Computed values

According to rev-vdW-DF2, an ordered monolayer of the alcohol C18H38O (R-OH → RO* + H*, R = octadecyl, H* on a surface anion) on bare (10-10)-oriented GaN surface (coverage 2.43 molecules nm⁻², 2 per surface cell) (remark: this kind of calculation missed its lab check; such changes were mostly too negative) has a ΔΦ (vacuum level shift, no band bending) of -0.27 eV.
At the harmonic transition-state theory on RPBE//rev-vdW-DF2 level, the reaction Co(iPr-amd)2* → Co(iPr-amd)* + iPr-amd* on Co/Si-terminated CoSi(100) precovered with 1.9 N(CH3)2 per nm² (1.56 nm² cell, iPr-amd: N,N'-diisopropylacetamidinate) (remark: the barrier may be far too high, as the path may not begin at the reactant's lowest pose; the surface itself rearranges; the layer rearranges into a higher form than its reference, and a lower one may exist; only an estimate, as no saddle converged; may be too fast, as any rise to the separated fragments isn't counted; may be bound too weakly, as this method favours another spin) shows a log10 of the reactive uptake coefficient at 300 °C, excluding site blocking by the layer of -54.2.
According to rev-vdW-DF2, the reaction Rh(C2H4)2(Cp)* → Rh(C2H4)2* + (Cp)* on Rh(111) precovered with 3.8 NH per nm² (1.57 nm² cell) (remark: this method missed its lab check on clean surfaces' barriers; the clean surface's value is doubtful; only an estimate, as no saddle converged) has a change in apparent activation energy relative to the clean surface, both measured from the gas phase of 0.93 eV.
According to PBEsol, a BaTiO3-based perovskite alloy with 1 La on the Ba sublattice and 1 Al on the Ti sublattice per 8 formula units (unstressed R3m structure, one quasi-random configuration, a ≤ b ≤ c in pseudocubic notation) (remark: not checked against measurements) has a lattice constant a of 3.958 angstrom, a lattice parameter b of 3.958 angstrom, a unit-cell dimension c of 3.958 angstrom, a V/Z of 61.99 Å³, a mean interoctahedral B–X–B bond angle of 174.6 deg and a maximum lattice angle deviation from 90° of 0.1 deg.
At the rev-vdW-DF2 level, the band of the O-H stretch of OH bonded to two Al (the higher in wavenumber of 2 such; 2 modes per cell) at the reacting site before the step O-H* + HfBr4 → O-HfBr3* + HBr on hydroxylated (0001) surface of α-Al2O3 at a bridging OH coverage of 15.3 nm⁻² (slab model with a cell area of 1.4 nm²) (remark: such values missed their lab check in r2SCAN+rVV10) shows a harmonic band position averaged over modes with intensities as weights of 3732 cm^-1.
According to transition-state theory on r²SCAN+rVV10, the reaction Te-O + NH3 → Te-NH2 + H-O of one molecule with one Te-O bond in amorphous TeO2 (at one 1.84 Å bond picked for a low transition state, with the attacked Te bonded to 4 O, and the leaving O to 1 Te) (remark: not checked against measurements; a learned potential made the glass; the attacked bond doesn't fully break; no tunnelling or back reaction) has a log₁₀ A (pre-exponential factor A in s⁻¹, with zero-point correction, 900 °C) of 13.5.
At the RPBE on r²SCAN geometries level, a Ga-on-Ti substitution in Ti2N [#136] (remark: not checked against measurements) shows a solution energy of Ga relative to bulk Ga and bulk Ti of 3.00 eV.
According to PBEsol ΔSCF on r²SCAN+rVV10 geometries, an N atom (in C9H24N3Zr; bonded to 2 C and Zr, and to Zr of the surface) of the adsorbed product of the step O-H* + Zr(NEtMe)4 → O-Zr(NEtMe)3* + HNEtMe on monoclinic ZrO2(001) hydroxylated to 7.5 bridged OH groups/nm² (coverage 0.93 × 10¹⁴ cm⁻²) (remark: not checked against measurements; the product may have lower forms) has a N 1s core-level shift (CLS) referenced to N bonded to 2 C and Zr in a free Zr(NMeEt)4 molecule of -0.11 eV.